Computed values

The reaction [C2H3O2]* + Hf(OtBu)4 → OtBu* + [C2H3O2]Hf(OtBu)3 (Hf(OtBu)4 = tetrakis(tert-butoxo)hafnium) at a full inhibitor layer of acetic acid (bound by AcOH + NH2* → C2H3O2* + NH3; 4.3 per nm²) on NH₂/NH-terminated amorphous Si₃N₄ (4.3 NH₂/nm², 4.3 NH/nm²) (cell footprint 1.16 nm²) was studied in rev-vdW-DF2//r2SCAN+rVV10 (remark: not checked against measurements; its edge-sharing tetrahedra may be unusually reactive; one patch of a glass that a learned potential made; the slab has a lower form), where its ΔE_rxn (separated reactants → adsorbed products) equals -0.50 eV and its energy of the separated products relative to the separated reactants equals 0.03 eV.
Within rev-vdW-DF2, the surface reaction CH₃CCH₂_ads → CH₂CCH₂_ads + H_ads on RhAl(110), Al/Rh termination (remark: not checked against measurements) is found to have a ΔE_rxn (species adsorbed separately) of -0.11 eV.
the reaction Al(CH3CH(CH2)CH3)* → Al* + CH3CH(CH2)CH3* on Al-terminated θ-CuAl2(001) was studied in optB88-vdW//rev-vdW-DF2 (remark: this method puts whole depositions too far uphill), where its ΔE_rxn (species adsorbed separately) equals -0.22 eV.
Within rev-vdW-DF2, CH₂C(O)CHC* + O* -> CHC(O)CHC* + OH* on Mo (110) (remark: not checked against measurements) is found to have a ΔE_rxn (species adsorbed separately) of 1.13 eV.
the reaction WH2Cp2* → WH2(cyclo[CCHCHCHCH])(Cp)* + H* on W(110) was studied in rev-vdW-DF2 (remark: this method puts whole depositions too far uphill), where its ΔE_rxn (species adsorbed separately) equals -0.81 eV.
Within HSE06-D3(BJ)//r2SCAN+rVV10, the reaction GeH2* → GeH* + H* (decomposition of an adsorbed fragment; the group's H moves to a surface Si atom that is bonded to its site) bridging neighbouring atoms of two dimers in one row (Si and Si) on otherwise clean Si(001)-2×1 (2.36 nm² cell) (remark: not checked against measurements) is found to have a ΔE_r (product at best site found) of -0.71 eV.
CH₃CH₂CH₃* dissociation to CH₃CH₂CH₂* + H* on Ni-terminated δ-Ni₂Si(100) (cell axes ordered b < a < c) was studied in RPBE//rev-vdW-DF2 (remark: not checked against measurements), where its ΔE_rxn (species adsorbed separately) equals 0.47 eV.
The reaction Si-O + H2 → Si-H + H-O of one molecule with one Si-O bond in a-SiOCN containing 11 at.% H (Si₄₀O₄₀N₁₈C₁₀H₁₄ cell) (mean value for 3 representative bonds) was studied in r2SCAN+rVV10 (remark: this method missed its lab check on reaction energies; the glass is a bond-switching model; at some sites the attacked bond doesn't fully break), where its Δ_rE relative to the infinitely separated molecule and glass, negative if exoergic equals 1.99 eV.
Within optB88-vdW//rev-vdW-DF2, the reaction Ir(Cp)* → Ir* + (Cp)* on Ir(211) (remark: this method puts whole depositions too far uphill) is found to have a ΔE_rxn (species adsorbed separately) of -0.01 eV.
The reaction [C6H6N]* + HfCl4 → Cl* + [C6H6N]HfCl3* at a full inhibitor layer of aniline (bound by aniline + OH* → C6H6N* + H2O; 3.6 per nm²), less one molecule per cell, on wurtzite-type CoO(0001) surface with a bridging OH coverage of 5.7 nm⁻² (model of the native oxide of Co) (cell footprint 1.40 nm²) was studied in HSE06-D3(BJ)//r2SCAN+rVV10 (remark: not checked against measurements), where its ΔE_rxn (separated reactants → adsorbed products) equals -2.50 eV and its energy of the separated products relative to the separated reactants equals -0.44 eV.
Within optB88-vdW//rev-vdW-DF2, the reaction C2H4* → 2 CH2* on N-terminated ε-TaN(10-11) (remark: not checked against measurements) is found to have a ΔE_rxn (species adsorbed separately) of -0.26 eV.
The reaction Cl* + H* → HCl(g) (recombinative desorption) at two top atoms that surface each other across a trough (Ga-Cl and N-H) on otherwise bare GaN(101̄0) (cell cross-section 1.32 nm² parallel to the surface) was studied in ωB97M-V//r2SCAN+rVV10 (remark: not checked against measurements), where its reaction energy to the separated products equals 2.91 eV.